First-principles data

| formula | symmetry | case | expt. | method | result |
|---|---|---|---|---|---|
| orthorhombic TiSi2C2Sn | Imm2 | - | - | DFT (PBE) | average DOS within approximately ±0.2 eV of the Fermi level 0.458 states/eV per atom; spin polarisation near the Fermi level -9.33 %; maximum site-projected spin moment 1.087 μB |
| rhombohedral silicon carbide | R-3m | - | SiC (P63mc): longitudinal speed of sound = 12.03 km/s (ceramic, pressureless sintered Regular Hexoloy, residual porosity, density 3.152 g/cm3, ultrasonic); SiC (phase not stated): Poisson's ratio = 0.19 (298 K), transverse speed of sound = 7.5 km/s (ceramic, 298 K, hot-pressed), Debye temperature = 1200 K (298 K) | DFT (PBEsol) | second-order elastic constant C33 501.4 GPa; second-order elastic constant C44 116.5 GPa; polycrystalline Poisson's ratio ν (Hill average) 0.182; longitudinal acoustic velocity (polycrystalline average) 11.65 km s⁻¹; polycrystalline shear wave velocity 7.266 km s⁻¹; Debye temperature from elastic constants 1074 K |
| orthorhombic FeNiB (iron nickel boride) | Amm2 | +1% uniaxial strain along [001] | - | MACE-MPA-0 (machine-learned potential) | strain energy 0.958 meV/atom; σ (uniaxial, tension positive) 3.402 GPa |
| monoclinic Co4NiSi10 (cobalt nickel silicide) | C2/m | +0.8% uniaxial strain along [001] | - | DFT (PBE) | first-shell Si bond distance (max.) 2.742 Å; average transverse strain -0.287 % |